1. alpha-quartz SiO2 (space group P3221), (B_Si–V_O) defect complex, charge 0, spin 1/2, about C1 symmetry, nucleus: O with 1 B at 1.36 Å and 1 Si at 1.61 Å, 3.95 Å from the atom with the most spin: HSE06 isotropic ¹⁷O HFCC -3.63 MHz, anisotropic ¹⁷O hyperfine coupling constant b (A∥ = a + 2b) -1.06 MHz, ¹⁷O CQ -6.37 MHz, EFG asymmetry parameter η 0.53, N↑ − N↓ in the atom's Voronoi cell 0.013 electrons, atomic p spin population ρp (PAW sphere) 0.004 electrons
2. monoclinic HfO2 (space group P21/c), Fe_Hf defect, charge -1, spin 5/2, about C1 symmetry, nucleus: O with 1 Fe at 1.96 Å and 2 Hf at 2.02 to 2.11 Å, 1.96 Å from the atom with the most spin: DD-PBE0 on HSE06 geometries isotropic ¹⁷O HFCC -14.3 MHz, anisotropic ¹⁷O hyperfine coupling constant b (A∥ = a + 2b) -2.90 MHz, ¹⁷O CQ -1.58 MHz, N↑ − N↓ in the atom's Voronoi cell 0.146 electrons
3. sapphire (Al2O3), La_Al defect, charge +1, spin 1/2, about C1 symmetry, nucleus: O with 4 Al at 1.88 to 2.22 Å and 1 O at 2.08 Å, with the most spin: DD-PBE0 on HSE06 geometries isotropic ¹⁷O HFCC -67.4 MHz, anisotropic ¹⁷O hyperfine coupling constant b (A∥ = a + 2b) -87.9 MHz, ¹⁷O CQ -8.86 MHz, N↑ − N↓ in the atom's Voronoi cell 0.532 electrons
4. ordered Hf0.5Zr0.5O2 (space group Pc), O_i defect, polar orthorhombic phase, Hf and Zr in alternate (001) planes, charge +1, spin 1/2, about C1 symmetry, nucleus: O with 2 Hf at 2.06 to 2.16 Å and 1 Zr at 2.14 Å, 2.54 Å from the atom with the most spin: DD-PBE0 on HSE06 geometries (remark: this charge is never the stable one) isotropic ¹⁷O HFCC -8.40 MHz, anisotropic ¹⁷O hyperfine coupling constant b (A∥ = a + 2b) -6.30 MHz, ¹⁷O CQ 2.28 MHz, N↑ − N↓ in the atom's Voronoi cell 0.036 electrons
5. wurtzite ZnO (space group P63mc), As on Zn's site, charge +2, spin 1/2, about C3v symmetry, nucleus: O with 1 As at 1.79 Å and 3 Zn at 2.16 Å, 1.79 Å from the atom with the most spin: PBEsol on HSE06 geometries (remark: this charge is never the stable one) isotropic ¹⁷O HFCC -68.3 MHz, anisotropic ¹⁷O hyperfine coupling constant b (A∥ = a + 2b) -8.98 MHz, ¹⁷O CQ -6.01 MHz, N↑ − N↓ in the atom's Voronoi cell 0.058 electrons
6. β-Ga2O3 (space group C2/m), N on O's site next to a vacancy of O, charge 0, spin 1/2, on the O site with 3 Ga at a mean 1.91 Å and the O site with 4 Ga at a mean 2.01 Å, about Cs symmetry, nucleus: O with 3 Ga at 1.84 to 1.94 Å, 3.48 Å from the atom with the most spin, mean of 2 alike: HSE06 (remark: this charge is never the stable one) isotropic ¹⁷O HFCC -7.95 MHz, anisotropic ¹⁷O hyperfine coupling constant b (A∥ = a + 2b) -1.38 MHz, ¹⁷O CQ 6.64 MHz, EFG asymmetry parameter η 0.03, N↑ − N↓ in the atom's Voronoi cell 0.012 electrons, PAW-sphere s spin population of the atom 0.001 electrons
7. ZnGaInO4 (space group P2/m), Ir_Ga defect, Ga and Zn ordered in rows, charge +1, spin 1/2, about Cs symmetry, nucleus: O with 1 Ga at 1.89 Å, 1 Ir at 1.94 Å and 1 Zn at 2.06 Å, 1.94 Å from the atom with the most spin, mean of 2 alike: PBEsol on HSE06 geometries isotropic ¹⁷O HFCC -40.6 MHz, anisotropic ¹⁷O hyperfine coupling constant b (A∥ = a + 2b) -13.6 MHz, ¹⁷O CQ 7.67 MHz, N↑ − N↓ in the atom's Voronoi cell 0.088 electrons